PBEsol+DMFT run on Zr2TiAl in Fm-3m finished: maximum long-time d-shell magnetic moment in the paramagnetic phase = 1.221 Bohr magnetons, instantaneous d-shell moment (maximum over sites) = 1.937 Bohr magnetons